Simulation summary

NaTlSr₂Br₆ (space group R3) | r²SCAN+rVV10 | NN Na–Br separation 2.97 angstrom | NN Sr–Br separation 3.00 angstrom | NN Tl–Br separation 3.20 angstrom
TlCu2PdBr8 (space group P2/m) | hybrid DFT (HSE06) | highest Cu on-site moment magnitude within atom-centered spheres 0.33 Bohr magnetons | highest Br on-site moment magnitude within atom-centered spheres 0.13 Bohr magnetons